Computed values

Crystal	Symmetry	Method	Average volume per atom [Å3/atom]
Hf₃SnO₈	P-1	r²SCAN+rVV10	11.5
AgPdO₂	Pmmm	r²SCAN	13.6
TlAg7Ga8O16	C2/m	r²SCANh	12.1
PtGaO₄	I4₁md	r²SCAN	10.4